Calculated properties

1. Ag1 F3 Li2 [#164], at p = 1.5 GPa: r²SCAN (remark: doubtful) hole conductivity effective mass (directional harmonic mean) 2.901 m₀